Computed values

crystal, space group, theory, shear modulus [GPa], Young's modulus [GPa]
LuGaF6, R-3, r2SCAN, 27, 49
Ni3Th9O16, P-3m1, r2SCAN, 75, 198
Ca7Sc2O10, C2/m, r2SCAN, 77, 189
TaBN, P-3m1, r²SCAN+D4, 51, 132
BaMg2Sb2, P-3m1, r2SCAN, 27, 67
Co6B2As, Immm, r2SCAN, 99, 259
LiInSe2, P-4m2, r²SCAN+rVV10, 15, 41
Ca2Hg3CdO6, P-3m1, r2SCAN, 15, 42
RbSc2Hf5N8, R-3m, LDA, 134, 332
KCo2P2, I4/mmm, r2SCAN, 44, 107
MgZnTe2, Pna21, r2SCAN, 18, 46
Mg3W2O10, C2/c, r²SCAN+U, 56, 147
CsPaO3, C2/m, r2SCAN, 19, 50
ScHfCN, P4/nmm, r2SCAN, 182, 431
MnFeCo, P21/m, r2SCAN, 85, 214
Ti2ReCoNiGa, P3m1, r2SCAN, 95, 246
KBaScWO6, F-43m, r2SCAN, 99, 247
MgGeP2, Pca21, r2SCAN, 35, 90
NaCa3TaO6, R-3c, r2SCAN, 58, 146
HfGe7O16, Fmmm, r2SCAN, 138, 348
TbNiZn, Pnma, r2SCAN, 29, 78
MnNb2O6, P21/c, r2SCAN, 39, 104
Ni3Ti-type HfPd3, -, r2SCAN, 91, 235
Sc2VO5, Cmc21, r²SCAN+rVV10, 68, 180
FeRh3Zn2, P-3m1, r2SCAN, 90, 236
Zr3Pd3Sb4, I-43d, r2SCAN, 49, 129
ScAlN2, Pna21, r²SCAN+rVV10, 65, 171
Heusler LiNi2Ge, -, r2SCAN, 46, 124
Ca4Sc7ZrO16, Pmc21, r2SCAN, 90, 226
Al4SnTe4, I-4, r2SCAN, 22, 53
tetragonal YOF, -, r2SCAN, 57, 150
Mn2Co3Si, Cmmm, r2SCAN, 123, 310